Within LDA, the calcium tin selenide CaSn2Se3 (space group P-3m1) (remark: doubtful: it includes the strain energy of another functional's geometry) is found to have a formation energy of -0.92 eV per atom.
intermetallic RhSn2 (space group I4/mcm) (+3% biaxial strain in the (110) plane) was studied in r²SCAN (remark: without LO-TO splitting), where its highest zone-center phonon equals 201 cm⁻¹.
Within PET-OMat-S (machine-learned potential), the vanadium iridium carbide V2IrC (space group R3m) (+1% uniaxial strain along [11-20]) is found to have an energy relative to the unstrained cell of 1.413 meV/atom and a uniaxial stress, positive in tension of 3.790 GPa.
Within r²SCAN+D3(BJ), Nb3SeTe8 (space group C2/m) is found to have a lattice constant a of 12.98 Å, a lattice constant b of 7.853 Å, a lattice constant c of 6.542 Å, a density of 6.868 g/cm³, a mean distance to the nearest neighbour of 2.766 Å and a β of the conventional cell of 91.44 °.